DFT results

optPBE-vdW predicts that a Sn_Mg center (next to 2 Ca and 10 Mg) in hexagonal CaMg₁₄Hf in #187 (on 1 of 28 sublattice sites) has an electronic DOS in a window of about ±0.4 eV centered on the Fermi energy of 0.538 states/eV per atom.